Computed values

Task: estimate the HSE03 result for a freestanding sheet of HfSeTe (+2.4% in-plane biaxial strain).
Answer: calculated energy band gap 0.59 eV